## monoclinic OsPtRe8 (space group Pm, no. 6)
hybrid DFT (HSE06) results
theoretical E_g: 0.0 eV

## tetragonal ordered CuSe0.5S0.5 (space group P-4m2, no. 115), spin-orbit: if heavy
phonons alone in r²SCAN, at 300 K results
intrinsic (phonon-limited) resistivity ρ_e-ph at T = 300 K (r²SCAN plus SOC correction, if any): 22.26 μΩ-cm
electron mean free path λ at 300 K (r2SCAN, with any SOC correction): 5.1 nm

## monoclinic CuNi3O4 (space group C2/m, no. 12)
r²SCAN+U+rVV10 results
compression modulus: 203 GPa

## HfSnO3 (space group R-3)
TASK results
theoretical TASK band gap indirectness (E_dir − E_g): 0.82 eV

## LiTa3O8 (space group C2/c)
DFT (r2SCAN) results
formation energy: -3.0 eV per atom

## TiS2 (space group P63/mmc)
HSE06+D3 results
static dielectric constant ε_0: 13
measured: TiS2 (P-3m1): static permittivity 80.1 (in the basal plane, lattice plus electronic part, without free carriers, infrared reflectivity)

## tetragonal GeTe2 (space group I-42d, no. 122)
r²SCAN+rVV10 results
D_calc: 5.36 g/cc
signed distance to the hull of all other phases (positive above): 25 meV/atom
cohesive energy per atom: 3.04 eV per atom

## trigonal Ge3Se2Te (space group P-3m1, no. 164)
Meep, on r²SCAN+rVV10 results
extinction ratio of the wire-grid polariser at a wavelength of 365 nm: 45.8 dB
wire-grid transmittance T at λ = 365 nm: 61 %